Formula, Symmetry, Case, Theory, Remark, Result, measured
TiTaMoRu3, P3m1, -, r2SCAN, -, volumetric mass density 11.59 g cm⁻³; average distance from each atom to its closest neighbor 2.624 angstrom; a-axis lattice constant 4.362 angstrom; unit cell dimension c 5.460 angstrom; average nearest-neighbor distance at the 14-coordinate Mo site 2.871 angstrom, -
Ba4BiAsO8, Cmmm, +1.5% uniaxial strain parallel to [100], r2SCAN-L, -, atomic volume 16.9 Å³ per atom, -
HfSe2, R-3m, at 1 GPa, PET-OMAD-S+D3(BJ) (machine-learned potential), -, atomic volume 22.6 Å³ per atom, -
ZrPtS2Se2, P3m1, -, rVV10, -, wavenumber of the lowest-lying optical phonon at the Brillouin zone centre (negative if imaginary) 29.09 cm⁻¹, -
MgBeZn2Te4, R3m, "(10-10) biaxial strain, ε_∥ = -2.4%, ε_⊥ = 0", PBEsol, without LO-TO splitting, highest-frequency Γ mode without LO–TO splitting 491 cm⁻¹, -
MgZn4SSe4, I-4m2, -1% uniaxial strain parallel to [001], LDA, -, atomic volume 22.3 Å³ per atom, -
PbCdSn2Se4, P2/m, -, r2SCAN, without LO-TO splitting, highest-frequency Γ mode without LO–TO splitting 154 cm⁻¹, -
Li3Hf2ZrSe6, P-31m, -, PBEsol, -, "near-Fermi-level density of states (DOS, window half-width ≈ 0.4 eV) 0.366 states/eV per atom; G_VRH 40.46 GPa; Young's modulus (Voigt–Reuss–Hill average) 98.48 GPa; Γ-point frequency of the computational cell's topmost phonon branch 325.1 cm⁻¹; ΔE_mix vs. P-3m1 LiZrSe2 and P-3m1 LiHfSe2 -1.538 meV/atom; Hill-averaged Poisson ratio 0.217", -
Ti2MnFePt4, Cmmm, -, PET-OMat-S (machine-learned potential), -, polycrystalline transverse sound velocity 2.554 km/s; elastic Debye temperature θ_D 343.4 K, -
SrAg5, F-43m, -, WC, -, "near-Fermi-level density of states (DOS, window half-width ≈ 0.2 eV) 0.476 states/eV per atom", -
wurtzite GaN, -, "(10-10) biaxial strain, ε_∥ = +2%, ε_⊥ = 0", HSE06, -, theoretical direct band gap 2.800 eV, "unstrained GaN (wurtzite, P63mc): band gap 3.4 eV (at Γ)"
CaAg4P2, Cmmm, -, PBEsol, -, "near-Fermi-level density of states (DOS, window half-width ≈ 0.2 eV) 0.246 states/eV per atom", -